According to binary-encounter-Bethe (BEB) theory on G0W0 levels//ωB97X-D3(BJ), gaseous NiF(dmamp) (name: (1-dimethylamino-2-methyl-2-propoxo)fluoronickel) (remark: not checked against measurements) has a total electron-impact ionization cross section at 70 eV of 24.1 Å², a total electron-impact ionization cross section at 100 eV of 24.5 Å², a total electron-impact ionization cross section at 200 eV of 20.9 Å², a total electron-impact ionization cross section at 500 eV of 13.1 Å² and a total electron-impact ionization cross section at 1000 eV of 8.21 Å².

According to binary-encounter-Bethe (BEB) theory on G0W0 levels//ωB97X-D3(BJ), gaseous RuClBr3 (name: tribromochlororuthenium) (remark: not checked against measurements) has a total electron-impact ionization cross section at 70 eV of 21.5 Å², a total electron-impact ionization cross section at 100 eV of 20.4 Å², a total electron-impact ionization cross section at 200 eV of 15.7 Å², a total electron-impact ionization cross section at 500 eV of 8.97 Å² and a total electron-impact ionization cross section at 1000 eV of 5.38 Å².

According to binary-encounter-Bethe (BEB) theory on G0W0 levels//ωB97X-D3(BJ), gaseous Ni(CO)2(NCMe) (name: (acetonitrile)dicarbonylnickel) (remark: not checked against measurements) has a total electron-impact ionization cross section at 70 eV of 16.1 Å², a total electron-impact ionization cross section at 100 eV of 16.6 Å², a total electron-impact ionization cross section at 200 eV of 14.6 Å², a total electron-impact ionization cross section at 500 eV of 9.46 Å² and a total electron-impact ionization cross section at 1000 eV of 6.01 Å².

According to binary-encounter-Bethe (BEB) theory on G0W0 levels//ωB97X-D3(BJ), gaseous AlMe3(NMe3) (name: trimethyl(trimethylamine)aluminium) (remark: not checked against measurements) has a total electron-impact ionization cross section at 70 eV of 24.9 Å², a total electron-impact ionization cross section at 100 eV of 23.9 Å², a total electron-impact ionization cross section at 200 eV of 18.6 Å², a total electron-impact ionization cross section at 500 eV of 10.7 Å² and a total electron-impact ionization cross section at 1000 eV of 6.44 Å².

According to binary-encounter-Bethe (BEB) theory on G0W0 levels//ωB97X-D3(BJ), gaseous InH3(SMe2) (name: (dimethyl sulfide)trihydridoindium) (remark: not checked against measurements) has a total electron-impact ionization cross section at 70 eV of 15.9 Å², a total electron-impact ionization cross section at 100 eV of 15.2 Å², a total electron-impact ionization cross section at 200 eV of 12.0 Å², a total electron-impact ionization cross section at 500 eV of 7.04 Å² and a total electron-impact ionization cross section at 1000 eV of 4.29 Å².

According to binary-encounter-Bethe (BEB) theory on G0W0 levels//ωB97X-D3(BJ), gaseous SiHClI2 (name: chlorodiiodosilane) (remark: not checked against measurements) has a total electron-impact ionization cross section at 70 eV of 17.4 Å², a total electron-impact ionization cross section at 100 eV of 16.0 Å², a total electron-impact ionization cross section at 200 eV of 11.7 Å², a total electron-impact ionization cross section at 500 eV of 6.41 Å² and a total electron-impact ionization cross section at 1000 eV of 3.78 Å².

According to binary-encounter-Bethe (BEB) theory on G0W0 levels//ωB97X-D3(BJ), gaseous SiMe3(CH2Ph) (name: (benzyl)trimethylsilane) (remark: not checked against measurements) has a total electron-impact ionization cross section at 70 eV of 30.5 Å², a total electron-impact ionization cross section at 100 eV of 29.2 Å², a total electron-impact ionization cross section at 200 eV of 22.7 Å², a total electron-impact ionization cross section at 500 eV of 13.1 Å² and a total electron-impact ionization cross section at 1000 eV of 7.87 Å².

At the binary-encounter-Bethe (BEB) theory on G0W0 levels//ωB97X-D3(BJ) level, gaseous IrCl2Br2 (name: dibromodichloroiridium) (remark: not checked against measurements; a ground state's spin is unsure) shows a total electron-impact ionization cross section at 70 eV of 21.3 Å², a total electron-impact ionization cross section at 100 eV of 20.2 Å², a total electron-impact ionization cross section at 200 eV of 15.6 Å², a total electron-impact ionization cross section at 500 eV of 8.94 Å² and a total electron-impact ionization cross section at 1000 eV of 5.36 Å².

At the binary-encounter-Bethe (BEB) theory on G0W0 levels//ωB97X-D3(BJ) level, gaseous SiBrI2 (name: bromodiiodosilyl radical) (remark: not checked against measurements) shows a total electron-impact ionization cross section at 70 eV of 18.4 Å², a total electron-impact ionization cross section at 100 eV of 16.7 Å², a total electron-impact ionization cross section at 200 eV of 12.0 Å², a total electron-impact ionization cross section at 500 eV of 6.56 Å² and a total electron-impact ionization cross section at 1000 eV of 3.85 Å².

According to binary-encounter-Bethe (BEB) theory on G0W0 levels//ωB97X-D3(BJ), gaseous Hf(OMe)4(PH3) (name: tetramethoxo(phosphine)hafnium) (remark: not checked against measurements) has a total electron-impact ionization cross section at 70 eV of 29.7 Å², a total electron-impact ionization cross section at 100 eV of 29.1 Å², a total electron-impact ionization cross section at 200 eV of 23.5 Å², a total electron-impact ionization cross section at 500 eV of 14.0 Å² and a total electron-impact ionization cross section at 1000 eV of 8.51 Å².

At the binary-encounter-Bethe (BEB) theory on G0W0 levels//ωB97X-D3(BJ) level, gaseous Zn(vinyl)2 (name: divinylzinc) (remark: not checked against measurements) shows a total electron-impact ionization cross section at 70 eV of 13.3 Å², a total electron-impact ionization cross section at 100 eV of 13.1 Å², a total electron-impact ionization cross section at 200 eV of 10.8 Å², a total electron-impact ionization cross section at 500 eV of 6.74 Å² and a total electron-impact ionization cross section at 1000 eV of 4.24 Å².